r²SCAN run on Ca₂PaP₃ (calcium protactinium phosphide) (space group #12) finished: elongation of the equilibrium shape = 1, flatness of the equilibrium shape = 1.007, share of the equilibrium shape on its main form of face = 67 %, mean surface energy of the equilibrium shape = 0.72 J/m², formation energy of a 5 nm particle = -1.322 eV per atom, sphericity of the equilibrium shape = 0.81
r²SCAN run on Mn-Co-Ga compound MnCo₅Ga₂ (space group #139) finished: elongation of the equilibrium shape = 1.03, flatness of the equilibrium shape = 1, mean surface energy of the equilibrium shape = 2.04 J/m², formation energy of a 5 nm particle = 0.045 eV per atom, sphericity of the equilibrium shape = 0.95